## Al3Ti [I4/mmm, tetragonal], one added atom of titanium, on the Al sublattice, displacing the host Al, D0_22 type
RPBE + dilute-defect thermodynamics results
remark: not checked against measurements; a host atom left its site as it relaxed; may not be converged with the cell's size
low-temperature effective formation energy at exact stoichiometry: 3.87 eV